{"compound": "NiCuS4", "system": "Cl substituting for S (site 2 of 2) in a sheet, 1 in 24", "method": "r2SCAN+rVV10", "near-Fermi-level density of states (DOS, window half-width ≈ 0.4 eV) [states/eV per atom]": 0.429}
{"compound": "D022 NbPd3", "space_group": "I4/mmm", "method": "r²SCAN", "near-Fermi-level density of states (DOS, window half-width ≈ 0.4 eV) [states/eV per atom]": 0.476}
{"compound": "trigonal HgSbP", "space_group": "P3m1, #156", "system": "Ge dopant on a Sb site (Ge_{Sb}), substituted fraction x = 1/9", "method": "HSE06", "near-Fermi-level density of states (DOS, window half-width ≈ 0.4 eV) [states/eV per atom]": 0.261}
{"compound": "tetragonal Cr₂Co", "space_group": "I4/mmm, #139", "method": "HSE06", "near-Fermi-level density of states (DOS, window half-width ≈ 0.4 eV) [states/eV per atom]": 0.471}
{"compound": "orthorhombic La₂Pd₄ZnAl₃", "space_group": "C222, #21", "system": "Ga dopant on an Al site (Ga_{Al}) (4-fold site), substituted fraction x = 1/9", "method": "HSE06", "remark": "doubtful: it relaxed to a cell whose proportions differ from the given one's by over 8%", "near-Fermi-level density of states (DOS, window half-width ≈ 0.4 eV) [states/eV per atom]": 0.454}
{"compound": "rhombohedral Fe₅Co₃", "space_group": "R3̄m, #166", "method": "GAM", "near-Fermi-level density of states (DOS, window half-width ≈ 0.4 eV) [states/eV per atom]": 0.477, "electron spin polarization in an energy window around E_F [%]": -42.68, "largest atomic spin magnetic moment [μ_B]": 2.883}
{"compound": "tetragonal YRh₂Zn₄", "space_group": "P4₂/mnm, #136", "method": "r2SCAN+SOC", "near-Fermi-level density of states (DOS, window half-width ≈ 0.4 eV) [states/eV per atom]": 0.415}
{"compound": "cubic TaW₂Mo", "space_group": "F4̄3m, #216", "system": "neutral Mo vacancy defect (v_{Mo}), 32-site supercell", "method": "TM", "near-Fermi-level density of states (DOS, window half-width ≈ 0.4 eV) [states/eV per atom]": 0.566}
{"compound": "orthorhombic Y₅Ga₂Sn", "space_group": "Fmmm, #69", "system": "Sb dopant on a Sn site (Sb_{Sn}), substituted fraction x = 1/4", "method": "vdW-DF3-opt1", "near-Fermi-level density of states (DOS, window half-width ≈ 0.4 eV) [states/eV per atom]": 1.066}
{"compound": "W5Mo7", "space_group": "P2/m", "method": "HSE12", "near-Fermi-level density of states (DOS, window half-width ≈ 0.4 eV) [states/eV per atom]": 0.360}
{"compound": "tetrataenite (NiFe)", "system": "Au dopant on a Ni site (Au_{Ni}), substituted fraction x = 1/16", "method": "r²SCAN", "near-Fermi-level density of states (DOS, window half-width ≈ 0.4 eV) [states/eV per atom]": 0.608, "electron spin polarization in an energy window around E_F [%]": -55.51, "net spin magnetic moment per cell [μ_B]": 56.14, "largest atomic spin magnetic moment [μ_B]": 2.994}
{"compound": "tetragonal Ta₃Ru₄Al", "space_group": "P4/mmm, #123", "method": "AM05", "near-Fermi-level density of states (DOS, window half-width ≈ 0.4 eV) [states/eV per atom]": 0.590}
{"compound": "triclinic LaAu₃As₂", "space_group": "P1̄, #2", "system": "Zr dopant on a La site (Zr_{La}), substituted fraction x = 1/4", "method": "PBEsol", "near-Fermi-level density of states (DOS, window half-width ≈ 0.4 eV) [states/eV per atom]": 0.291}
{"compound": "CuAu-type NbIr", "system": "Y dopant on an Ir site (Y_{Ir}), substituted fraction x = 1/16", "method": "r2SCAN-L", "near-Fermi-level density of states (DOS, window half-width ≈ 0.4 eV) [states/eV per atom]": 0.766}
{"compound": "tetragonal Zr₄PdAu", "space_group": "P4/mmm, #123", "method": "WC", "near-Fermi-level density of states (DOS, window half-width ≈ 0.4 eV) [states/eV per atom]": 0.675}
{"compound": "monoclinic CoRuCu₁₀", "space_group": "Cm, #8", "method": "HSE06", "near-Fermi-level density of states (DOS, window half-width ≈ 0.4 eV) [states/eV per atom]": 0.332, "electron spin polarization in an energy window around E_F [%]": -17.92, "largest atomic spin magnetic moment [μ_B]": 2.094}